Task: estimate the HSE06@PBE result for β-cristobalite SiO2 in I-42d (+2.25% biaxial strain in the (001) plane).
Answer: calculated bandgap 7.6 eV
In the lab, unstrained SiO2 (amorphous) shows a band gap of 8.9 eV (approximate).

Task: estimate the PBEsol+D3(BJ) result for trigonal CaPb2P2 in P-3m1.
Answer: calculated bandgap 0.0 eV

Q: What does optB88-vdW give for AlB2-type ScB2 in P6/mmm (+1.6% biaxial strain in the (10-10) plane, other dimensions held)?
A: The calculated bandgap is 0.0 eV.
Experiment gives unstrained ScB2 (P6/mmm) a band gap of 0 eV (a metal, no gap).

Q: What does PBEsol give for tetragonal ordered CdS0.5Te0.5 in P-4m2 (+1.5% biaxial strain in the (001) plane, other dimensions held)?
A: The calculated bandgap is 0.4 eV.

Q: What does HSE06@PBE give for tetragonal ordered In0.5Al0.5P in P-4m2?
A: The calculated bandgap is 2.3 eV.
In experiments on In0.5Al0.5P (alloy, F-43m), the smallest direct gap is 2.61 eV (film, 6e+17 carriers per cm³, p-type cladding layer in laser structure, photoreflectance).

Task: estimate the HSE06 result for tetragonal ordered Sn0.25Si0.75 in P-4m2 (-1.6% uniaxial strain along [100]).
Answer: calculated bandgap 0.6 eV

Q: What does GW (G0W0@PBEsol) give for AlN (at 1.5 GPa)?
A: The calculated bandgap is 5.8 eV.
In experiments on AlN (2H, P63mc) at ambient pressure, the band gap is 6.2 eV (300 K).